DFT results

[r2SCAN] O6 Sc1 Y3 (space group No. 36): computed band gap = 4.30 eV
[r2SCAN] Ba1 Ca1 O4 (space group No. 2): electronic permittivity = 3.33, ionic permittivity = 10.5, refractive index = 1.82, birefringence = 0.128, reflectance below the gap = 0.085, electronic polarisability = 9.44 Å³ per formula unit
[r2SCAN+SOC] Cu1 In1 S4 Ti1 (space group No. 74), valence-band holes (remark: The undoped crystal's own electrons and holes change the coefficient by 10 μV/K or more up to 10¹⁹ per cm³ at 300 K, up to 10²⁰ at 600 K and up to 10²¹ at 900 K, and the second set's often at heavier doping and lower temperature too. Those values hang on the gap, and on giving electrons and holes the same relaxation time. r2SCAN can close a real gap. HSE06 gives these bands a gap of 0.58 eV): Seebeck coefficient at 300 K (doping 1e+18 per cm³) = 39 μV/K, Seebeck coefficient at 300 K (doping 1e+19 per cm³) = 114 μV/K, Seebeck coefficient at 300 K (doping 1e+20 per cm³) = 111 μV/K, Seebeck coefficient at 300 K (doping 1e+21 per cm³) = 76 μV/K
[r2SCAN] BaTeF6 (space group Fdd2): elastic constant (C11) = 68.0 GPa, elastic constant (C12) = 16.6 GPa, elastic constant (C13) = 26.1 GPa, elastic constant (C22) = 79.4 GPa, elastic constant (C23) = 19.7 GPa, elastic constant (C33) = 44.7 GPa